{"formula": "(010) ScIn3S6 surface", "sg": "No. 11", "case": "5.7 Å thick film", "xc": "HSE06 hybrid DFT", "mean nearest-neighbor separation [Å]": 2.479, "extent of the slab's atomic coordinates along the surface normal [Å]": 6.642, "shortest interatomic contact [Å]": 2.358}
{"formula": "(100) Be2HgZn3S6 surface", "sg": "No. 5", "case": "11.1 Å thick film", "xc": "HSE06 hybrid DFT", "mean nearest-neighbor separation [Å]": 2.175, "extent of the slab's atomic coordinates along the surface normal [Å]": 10.06, "shortest interatomic contact [Å]": 2.034}
{"formula": "Y4RuCu3", "case": "(110) thin film, approximately 7 Å thick, with Zn on the outermost Cu sites", "xc": "DFT (PBEsol)", "mean nearest-neighbor separation [Å]": 2.906, "height difference Δz between the highest and lowest atoms [Å]": 4.939, "distance from a substituent to the closest unsubstituted atom of the slab [Å]": 2.941}
{"formula": "Au3In3BiSb2", "sg": "P3m1", "case": "(11-20) surface, 4.6 Å film", "xc": "DFT (PBEsol)", "mean nearest-neighbor separation [Å]": 2.793, "extent of the slab's atomic coordinates along the surface normal [Å]": 2.887, "shortest interatomic contact [Å]": 2.746}
{"formula": "(100) BaMnRhP2 surface", "sg": "No. 119", "case": "5.9 Å thick film", "xc": "DFT (PBEsol)", "mean nearest-neighbor separation [Å]": 2.445, "extent of the slab's atomic coordinates along the surface normal [Å]": 4.137, "shortest interatomic contact [Å]": 2.211}
{"formula": "Ti2MnTe6", "sg": "C2/m", "case": "sheet, 2 layers", "xc": "r²SCAN+rVV10", "mean nearest-neighbor separation [Å]": 2.732, "height difference Δz between the highest and lowest atoms [Å]": 10.15, "average spacing between adjacent layers [Å]": 6.642}
{"formula": "HfTi3Pd2", "sg": "P4mm", "case": "(110) surface, 8.8 Å film", "xc": "r2SCAN meta-GGA", "mean nearest-neighbor separation [Å]": 2.666, "extent of the slab's atomic coordinates along the surface normal [Å]": 6.691, "shortest interatomic contact [Å]": 2.601}
{"formula": "(100) V8Mo surface", "sg": "No. 139", "case": "4.5 Å thick film", "xc": "r2SCAN meta-GGA", "mean nearest-neighbor separation [Å]": 2.475, "extent of the slab's atomic coordinates along the surface normal [Å]": 2.607, "shortest interatomic contact [Å]": 2.469}
{"formula": "ordered Hg0.5Zn0.5S", "case": "(11-20) thin film, thickness: approx. 8 Å, indexing: ordered cell, substitution: Te for outermost S", "xc": "DFT (PBEsol)", "mean nearest-neighbor separation [Å]": 2.373, "height difference Δz between the highest and lowest atoms [Å]": 7.555, "distance from a substituent to the closest unsubstituted atom of the slab [Å]": 2.571}
{"formula": "CsCl-type CaHg", "sg": "Pm-3m", "case": "(110) surface, 13.1 Å film", "xc": "r2SCAN meta-GGA", "mean nearest-neighbor separation [Å]": 3.211, "extent of the slab's atomic coordinates along the surface normal [Å]": 10.65, "shortest interatomic contact [Å]": 3.175}
{"formula": "(100) Hf2Au3 surface", "sg": "No. 129", "case": "5.3 Å thick film", "xc": "r2SCAN meta-GGA", "mean nearest-neighbor separation [Å]": 2.786, "extent of the slab's atomic coordinates along the surface normal [Å]": 3.499, "shortest interatomic contact [Å]": 2.762}
{"formula": "ReO3", "sg": "P6/mmm", "case": "(10-10) surface, 6.2 Å film", "xc": "r2SCAN meta-GGA", "mean nearest-neighbor separation [Å]": 1.949, "extent of the slab's atomic coordinates along the surface normal [Å]": 5.152, "shortest interatomic contact [Å]": 1.861}